Computed values

With GGA-PBEsol, we obtain for NiCuAl2 in P2/m (+1% biaxial strain in the (001) plane) a longest distance from Cu to its first shell of neighbours of 2.737 Å and a strain normal to the (001) plane of -0.615 %. With r²SCAN, we obtain for In$_8$CuAg$_3$ in C222 (-1.6% uniaxial strain along [100]) a longest distance from Cu to its first shell of neighbours of 2.895 Å and a mean transverse strain of 0.638 %. Calculations on SnFeCu$_2$S$_4$ in Fmm2 (+1.5% biaxial strain in the (100) plane) with LDA yield a longest distance from Cu to its first shell of neighbours of 2.263 Å and a strain normal to the (100) plane of -1.458 %. With GGA-PBE, we obtain for In$_2$Cu$_3$ScO$_6$ in C2/m (-2.25% uniaxial strain along [100]) a longest distance from Cu to its first shell of neighbours of 1.838 Å and a mean transverse strain of 0.961 %.